Calculated properties

[revTPSS] (001) rutile SnO₂ surface (space group P4₂/mnm, #136), 4.8 Å film (remark: doubtful: it includes the strain energy of another functional's geometry): surface energy = 2.18 J/m2
[PBEsol] (100) monoclinic WMoSi₄ surface (space group C2/m, #12), 7.8 Å film: surface energy = 2.67 J/m2
[PBE] arsenopyrite (FeAsS), (010)-oriented surface, 14.0 Å film (remark: doubtful: it includes the strain energy of another functional's geometry): surface energy = 1.18 J/m2
[PBEsol] (112̄0) trigonal CrMoCN surface (space group P3m1, #156), 8.4 Å film (remark: doubtful: it includes the strain energy of another functional's geometry): surface energy = 2.66 J/m2
[PBEsol] Ge5SiC2 (space group P3m1), (11-20) surface, 9.0 Å film: surface energy = 0.65 J/m2
[SevenNet-l3i5 (machine-learned potential)] (100) orthorhombic GeSiO₄ surface (space group Pmn2₁, #31), 5.5 Å film: surface energy = 0.72 J/m2
[SCAN] (0001) hexagonal MoSn₂ surface (space group P6₂22, #180), 9.8 Å film (remark: doubtful: it includes the strain energy of another functional's geometry): surface energy = 1.15 J/m2
[PW91] AgCuAu2Sn2 (space group Immm), (100) surface, 6.1 Å film (remark: doubtful: it includes the strain energy of another functional's geometry): surface energy = 0.83 J/m2
[PBE+rVV10L] (100) tetragonal RuCuAl₄ surface (space group P4/nmm, #129), 6.2 Å film (remark: doubtful: it includes the strain energy of another functional's geometry): surface energy = 1.51 J/m2
[SCAN] (001) rock-salt PbSe surface (space group Fm3̄m, #225), 15.4 Å film (remark: doubtful: it includes the strain energy of another functional's geometry): surface energy = 0.24 J/m2
[PET-OMAD-S (machine-learned potential)] (101) tetragonal TiV₄Si₃ surface (space group I4/mcm, #140), 4.2 Å film: surface energy = 2.27 J/m2
[SevenNet-0 (machine-learned potential)] CaMg2 (space group P63/mmc), (10-10) surface, 10.8 Å film: surface energy = 0.39 J/m2